compound, symmetry, case, theory, remark, result
LiNbSeS, P63mc, (10-12) surface, r2SCAN+rVV10, may be polar, γ_surf 1.39 J/m^2
AgBi2Te4, C2/m, (401) surface, r2SCAN+rVV10, -, workfunction 4.69 eV
Ba2Nb2TeO10, Pbca, -, DFT-HSE06, -, "calculated smallest direct band-gap energy E_g,dir 4.98 eV; calculated band gap including spin-orbit coupling 4.96 eV"
LiZn2InS4, I-4, -, "the study of doping limits (r2SCAN+rVV10, against HSE06's band edges)", -, E_F − E_V at the p-type doping limit 0.95 eV; n-type Fermi-level limit below E_C 0.54 eV
rhombohedral Os2WNb5, "R-3m, rhombohedral", oxygen interstitial, DFT-r2SCAN, -, interstitial oxygen binding energy 1.41 eV; excess volume of the cell with one added O atom over the pristine cell 8.3 Å^3; M_tot(host cell + one O atom) − M_tot(host cell) 0.00 μ_B
orthorhombic Ga3RbO5, "Pbcm, orthorhombic", -, DFT-r2SCAN, -, theoretical density 5.70 g/cm^3; E_hull (compound itself excluded from the hull) 17 meV per atom; atomisation energy per atom 4.65 eV/atom
orthorhombic TiSi, "Pnma, orthorhombic", (001)-oriented surface, DFT-r2SCAN, -, γ_surf 2.03 J/m^2
rhombohedral Sr4Te3, "R-3m, rhombohedral", -, DFT-r2SCAN, -, modulus of elasticity in shear 14 GPa; Young's modulus 35 GPa